First-principles data

a-Ga-Zn-O (cation ratio Ga:Zn = 1:5), Zn atom (neighbours O at 1.94, 1.97, 1.99 and 2.16 Å; H at 1.77 Å; nearest metal Zn at 2.69 Å; 1.77 Å from the defect) at interstitial H (charge 0; as H on metal; nearest metals Zn at 1.8 Å, Zn at 1.8 Å, Zn at 2.6 Å, Zn at 2.7 Å and Zn at 3.1 Å) / r²SCAN (remark: a learned potential made the glass; the structure isn't a minimum in HSE06; the isotropic part lacks core polarization; this form is never the stable one in HSE06) / ⁶⁷Zn isotropic hf coupling: -51.8 MHz / smallest-magnitude principal value of the ⁶⁷Zn hyperfine tensor: -36.1 MHz / principal ⁶⁷Zn hyperfine coupling constant of intermediate magnitude: -55.4 MHz / principal value of A(⁶⁷Zn) with the largest magnitude: -63.7 MHz